crystal	symmetry	case	theory	remark	result
gaseous In(NH2)(NHtBu)2	-	name: amidobis(tert-butylamido)indium	binary-encounter-Bethe (BEB) theory on G0W0 levels//ωB97X-D3(BJ)	not checked against measurements	total electron-impact ionization cross section at 10 eV 0.669 Å²; total electron-impact ionization cross section at 12 eV 1.82 Å²; total electron-impact ionization cross section at 15 eV 5.45 Å²; total electron-impact ionization cross section at 20 eV 13.4 Å²; total electron-impact ionization cross section at 30 eV 24.9 Å²; total electron-impact ionization cross section at 50 eV 34.4 Å²
tetragonal HfO₂:Ba,Nb (P42/nmc, 6.25% Ba and 12.5% Nb relative to all cations)	-	cell and ions relaxed to zero stress, single Hf₂₆Nb₄Ba₂O₆₄ SQS cell	PBEsol	not checked against measurements; the tetragonal cell is distorted, and is tetragonal only on average	shortest edge of the pseudocubic cell 5.097 Å; middle edge of the pseudocubic cell 5.120 Å; longest edge of the pseudocubic cell 5.310 Å
O diffusion along the Σ5 (001) twist grain boundary in bcc W	-	-	r²SCAN	this method missed its lab check	activation energy including any defect formation (along [310]) 1.02 eV; activation energy including any defect formation (along [-130]) 1.02 eV; activation energy in the easiest direction minus the bulk's 0.85 eV; activation energy in the easiest direction minus the bulk's, plus the segregation energy -2.47 eV
reaction MoCp(CO)* → Mo(Cp)* + CO* on Mo(111)	-	-	harmonic transition-state theory on r²SCAN+rVV10//rev-vdW-DF2	the same calculation in rev-vdW-DF2 missed its lab check on barriers; an adsorbate's ring lies on the surface, and has nearly left its metal	log10 of the forward rate constant in s⁻¹ (200 °C) 10.7; log10 of the forward rate constant in s⁻¹ (300 °C) 11.1; log10 of the forward rate constant in s⁻¹ (400 °C) 11.4
ordered Mg₀.₂₅Zn₀.₇₅Se	P4̄3m	interstitial cobalt, ordered phase of the alloy	HSE06	a lower state may be missing; a further charge may be stable; this method missed its lab check	highest stable charge 2 e; lowest stable charge 0.00 e
reaction [Ir(H₂O)₆]³⁺ + C₃H₄N₂ ⇌ [Ir(C₃H₄N₂)(H₂O)₅]³⁺ + H₂O in aqueous solution	-	ligand, in any protonation state: imidazole	r²SCAN-D4/SMD//B3LYP-D4 with 12 explicit outer waters	the same calculation in ωB97M-V/SMD missed its lab check; the method's mean absolute error on like measurements is 2.9 log units; a structure keeps a stray imaginary mode	log10 of the binding constant at 25 °C 12.4
a-Al₂O₃/a-In₃GaZn₂O₈ stack	-	In atom (bonded to 5 O at 2.03 to 2.25 Å; 3.2 Å from the defect's centre; 5.1 Å into the amorphous In3GaZn2O8 from the interface) at an O vacancy with added 2 H (charge +4; 2.3 Å into the amorphous In3GaZn2O8 from the interface) in a stack	HSE06	one small model of the interface; includes a wider rearrangement of the stack; an unsure alignment; the passivant doesn't stay bonded at the defect; the defect has rebonded away from its first site	intrinsic-atomic-orbital (IAO) charge of In (ground state) 1.20 e
amorphous In-Ga oxide (In:Ga = 1:5)	-	O atom (bonded to 2 In and 1 Ga; 3.63 Å from the defect) at an O vacancy (charge 0; the missing O was bonded to 1 In and 2 Ga; nearest metals Ga at 1.3 Å, Ga at 1.4 Å, In at 2.6 Å, Ga at 3.3 Å and In at 3.7 Å)	r²SCAN	such values missed their lab check; a learned potential made the glass	quadrupole coupling C_Q of ¹⁷O 5.53 MHz; field-gradient asymmetry η 0.51
monoclinic zirconium oxide	P2₁/c	vacancy on the oxygen sublattice next to a scandium substitutional on zirconium, charge 0, spin 1/2, on the O site with 3 Zr at a mean 2.09 Å, about C1 symmetry, nucleus: Sc with 6 O at 2.06 to 2.22 Å, part of the defect, 4.16 Å from the atom with the most spin	PBEsol on HSE06 geometries	-	net spin on the atom (in its Voronoi cell) 0.131 electrons
amorphous Ga-Zn oxide (Ga:Zn = 5:1)	-	O atom (bonded to 1 Ga and 2 Zn; 3.90 Å from the defect) at interstitial H (charge +1; as a hydroxyl; nearest metals Ga at 2.3 Å, Ga at 2.5 Å, Zn at 2.6 Å, Ga at 2.6 Å and Zn at 3.1 Å)	HSE06 on r²SCAN geometries	such values missed their lab check; a learned potential made the glass	quadrupole coupling C_Q of ¹⁷O 4.94 MHz
the Pd3Si-terminated Fe2P-type Pd2Si(0001) / 7.4 O atoms per nm² / Pd3Si2-terminated Fe2P-type Pd2Si(0001) junction	-	listed from the bottom up, close-packed rows parallel, the two leads aligned	r²SCAN	an idealized interface; a lower structure may exist	net Bader charge per area of the O -12.3 e/nm²
reaction 2.362 W(s) + CH3CH2OH(g) → 0.02128 W17O47(s) + 2 WC(s) + 3 H2(g)	-	-	r²SCAN+rVV10//rev-vdW-DF2	not checked against measurements	electronic reaction energy -1.01 eV; reaction free energy with each gas at 1 bar (200 °C) -2.49 eV; reaction free energy with each gas at 1 bar (300 °C) -2.66 eV; reaction free energy with each gas at 1 bar (400 °C) -2.83 eV
isolated Ni adatom at the A-type step (square microfacet) of Ti(0001)	-	-	transition-state theory on RPBE with PBEsol's prefactor	the same calculation in r2SCAN+rVV10 missed its lab check on barriers	rate per path of descending the step by a hop (25 °C) 4.9e-07 s⁻¹; rate per path of descending the step by a hop (100 °C) 0.0029 s⁻¹; rate per path of descending the step by a hop (250 °C) 58 s⁻¹; rate per path of descending the step by a hop (400 °C) 14000 s⁻¹
amorphous oxide with a metal composition of In:Ga:Zn = 2:1:2	-	In atom (bonded to 6 O at 2.14 to 2.41 Å), quenched structure 6, no defects	HSE06 on r²SCAN geometries	such values missed their lab check, which had only other elements; a learned potential made the glass	quadrupole coupling C_Q of ¹¹⁵In -153 MHz
amorphous oxide with a metal composition of In:Ga:Zn = 3:2:1	-	O atom (bonded to 3 In and 1 Zn; 2.42 Å from the defect) at an O vacancy (charge +2; the missing O was bonded to 1 In, 1 Ga and 2 Zn; nearest metals Ga at 2.3 Å, Zn at 2.3 Å, Zn at 2.5 Å, In at 2.6 Å and Zn at 3.1 Å)	LAK on r²SCAN geometries	such values missed their lab check; a learned potential made the glass	quadrupole coupling C_Q of ¹⁷O 5.34 MHz
otherwise H-passivated 4H-SiC (112̄0) surface	-	reaction AlCl3(g) → AlCl2* + Cl* (dissociative adsorption; AlCl2 goes to the C atom and Cl to the Si atom) at two bonded surface atoms (bare Si and bare C), 1.07 nm² supercell	HSE06-D3(BJ)//r²SCAN+rVV10	its k-points omit Γ, so the gap may be too wide	calculated gap of the thin slab with its surface states (before the step) 2.69 eV; highest occupied level of the slab (before the step, relative to vacuum) -5.43 eV; lowest unoccupied level of the slab (before the step, relative to vacuum) -2.74 eV; calculated gap of the thin slab with its surface states (with the products adsorbed) 4.47 eV
amorphous In-Zn-O with In:Zn = 1:1	-	In atom (bonded to 6 O; 2.56 Å from the defect) at interstitial H (charge +1; as a hydroxyl; nearest metals In at 2.6 Å, In at 2.6 Å, In at 2.8 Å, Zn at 2.9 Å and Zn at 3.1 Å)	HSE06 on r²SCAN geometries	such values missed their lab check, which had only other elements; a learned potential made the glass	quadrupole coupling C_Q of ¹¹⁵In -251 MHz
CH₃F adsorbed on the Al/Ru termination of RuAl(110)	-	-	rev-vdW-DF2	-	C-H bond length within the adsorbate 1.10 Å; C-F bond length within the adsorbate 1.42 Å
cubic diamond (carbon)	-	silicon on a lattice site next to aluminum on a lattice site, lowest formation energy configuration for each q	HSE06	the pair may not be bound	transition level above the valence band top at a hydrostatic volume change of -1.5% (0/-1) 3.194 eV; transition level above the valence band top at a hydrostatic volume change of +1.5% (0/-1) 3.045 eV; transition level above the valence band top at -2% biaxial strain in the (001) plane in the most favourable orientation (0/-1) 3.171 eV; transition level above the valence band top at +2% biaxial strain in the (001) plane in the most favourable orientation (0/-1) 2.717 eV; transition level above the valence band top at -1% strain under uniaxial stress along [110] in the most favourable orientation (0/-1) 3.195 eV; transition level above the valence band top at +1% strain under uniaxial stress along [110] in the most favourable orientation (0/-1) 3.091 eV
amorphous oxide with a metal composition of In:Ga:Zn = 1:4:1	-	In atom (bonded to 6 O; 3.57 Å from the defect) at an O vacancy holding one H (charge +1; as H on metal; the missing O was bonded to 1 In and 2 Ga; nearest metals Ga at 2.0 Å, In at 2.1 Å, Ga at 2.2 Å, Ga at 3.1 Å and In at 3.6 Å)	r²SCAN	such values missed their lab check, which had only other elements; a learned potential made the glass	quadrupole coupling C_Q of ¹¹⁵In 134 MHz; field-gradient asymmetry η 0.44
α-cristobalite SiO2(101) with 4.9 single silanols per nm²	-	band of the bend of CH bonded to two C and Zr (the 6th highest in wavenumber of 6 such; 3 modes per cell) at the reacting site after the step O-SiMe3* + ZrCp(NMe2)3 → O-Zr(C5H5)(NMe2)2* + SiMe3(NMe2) (earlier: SiMe3(NMe2) binds at O-H and loses NMe2 as HNMe2), 1.6 nm² cell	r²SCAN+rVV10	such values missed their lab check in r2SCAN+rVV10; the product may have lower forms	harmonic wavenumber (intensity-weighted mean) 810 cm-1; harmonic wavenumber with D in place of H 629 cm-1
reaction Co(Me-amd)2* + H* → Co(Me-amd)* + HMe-amd* on Co/Si-terminated CoSi(100) precovered with 10.2 H per nm²	-	1.56 nm² cell, HMe-amd: N,N'-dimethylacetamidine, Me-amd: N,N'-dimethylacetamidinate	RPBE//rev-vdW-DF2	the clean surface was searched harder than the layer; DFT didn't follow the whole path; the clean surface's cell may differ in width; it binds differently on the clean surface	energy of the transition state less that on the clean surface, both relative to the gas 2.26 eV
splitting of adsorbed Al(CH₃CH(CH₂)CH₃)(CH₂CHCH₂) into surface-bound Al(CH₃CH(CH₂)CH₃) and CH₂CHCH₂ fragments on the aluminum-terminated (100) face of NiAl	-	-	r²SCAN+rVV10//rev-vdW-DF2	the same calculation in rev-vdW-DF2 missed its lab check	activation barrier from the adsorbed reactant 0.64 eV
amorphous oxide with a metal composition of In:Ga:Zn = 4:1:1	-	O atom (of those within 4 Å) whose 1s level changes most at an O vacancy (charge +2)	r²SCAN	such values missed their lab check; a learned potential made the glass; some sites include a lasting rearrangement of the glass	size of the quadrupole coupling C_Q of ¹⁷O (mean over 31 sites) 3.68 MHz; size of the quadrupole coupling C_Q of ¹⁷O (lowest of 31 sites) 0.98 MHz; size of the quadrupole coupling C_Q of ¹⁷O (highest of 31 sites) 6.35 MHz; scatter (1σ) of the size of the quadrupole coupling C_Q of ¹⁷O (over 31 sites) 1.51 MHz; size of the quadrupole coupling C_Q of ¹⁷O (mean over the 5 sites where it's bonded to 2 In and 1 Ga) 5.17 MHz; size of the quadrupole coupling C_Q of ¹⁷O (mean over the 4 sites where it's bonded to 2 In, 1 Ga and 1 Zn) 2.86 MHz
SiH₃N(CH₃)₂(ads) → SiH₂N(CH₃)₂(ads) + H(ads) on Si-terminated RhSi(011), MnP structure with axes b < a < c, at an Rh precoverage of 20.2 nm⁻²	-	surface cell area 1.58 nm²	r²SCAN+rVV10//rev-vdW-DF2	the same calculation in rev-vdW-DF2 missed its lab check on clean surfaces' barriers; the path may rise further; only an estimate, as no saddle converged; a reactant or product has no intact minimum	energy of the transition state relative to the gas-phase reactant -0.66 eV
β-phase Si₃N₄(0001) with mixed surface termination, 6.0 NH₂ plus 6.0 NH per nm²	-	etch step (*N)2SiF2 + HF(g) + HF(g) → (*N)SiF3 + *NH + HF(g) (HF breaking the Si-N back bond, with a second HF as the proton's relay; once the site has reacted with 1 HF; the site also has a dative bond to *NH2), 1.50 nm² surface cell	HSE06-D3(BJ)//r²SCAN+rVV10	not checked against measurements	reaction energy (from the separated reactants to the separated products) -0.54 eV; reaction energy (from the separated reactants to the adsorbed products, before desorption) -1.02 eV
gallium(III) nitride	-	vacancy on the gallium sublattice next to a cadmium substitutional on gallium, net spin moment: 2 μB for charge +2, 1 μB for charge +1	DD-r²SCAN	the same atoms are lower as another defect; such values missed their lab check	emission width at 0 K (electron capture at charge +2) 0.39 eV
zirconium monocarbide	Fm3̄m	interstitial palladium (Pdᵢ) diffusion	r²SCAN	not checked against measurements	migration barrier (in all three dimensions) 2.00 eV; solution energy at the highest saddle (against bulk Pd) 7.92 eV; energy of the true interstitial above the lowest form, where it takes a host atom's site 1.41 eV; migration barrier as a true interstitial, never resting on a host atom's site 0.59 eV
a-SiC:H with 42 at.% H (modeled as Si₄₀C₄₄H₆₀)	-	reaction Si-CH3 + HBr → Si-Br + CH4 of one molecule with one Si-CH3 bond, at a representative 1.89 Å Si–C bond, with the attacked Si coordinated by 4 C, and the leaving C by 3 H and 1 Si at 111°, 111° and 112° to that bond	transition-state theory on r²SCAN+rVV10	not checked against measurements; the glass is a bond-switching model; no tunnelling or back reaction	log10 of the prefactor in s⁻¹ (including the zero-point term, 900 °C) 13.3
stack of 6 WSe₂ monolayers in AbA BcB AbA CaC AbA BcB order	-	stacking listed bottom to top, anions in uppercase	r²SCAN+rVV10	-	spacing between the facing atomic planes of layers 1 and 2 (from the bottom) 3.274 Å; spacing between the facing atomic planes of layers 2 and 3 (from the bottom) 3.265 Å; spacing between the facing atomic planes of layers 3 and 4 (from the bottom) 3.265 Å; spacing between the facing atomic planes of layers 4 and 5 (from the bottom) 3.265 Å; spacing between the facing atomic planes of layers 5 and 6 (from the bottom) 3.275 Å
titanium disilicide	Cmcm	gallium diffusion via vacancies, on the Si site, paired with a V_Si, axes a < c < b	RPBE on r²SCAN geometries	not checked against measurements; activation energies built on it missed their lab check	migration barrier (along [100]) 0.70 eV; upper bound on the migration barrier (within the (010) plane) 0.71 eV; upper bound on the migration barrier (in all three dimensions) 1.77 eV; top of the highest hop in which the guest moves (above the lowest guest-vacancy pair) 0.42 eV
Cu	Fm-3m	Ir-C pair (Ir on Cu's site and interstitial C), 108-site supercell, 1.89 Å apart, sharing 4 host neighbours, C beside 5 Cu	r²SCAN	-	shortest C-Cu distance 1.90 Å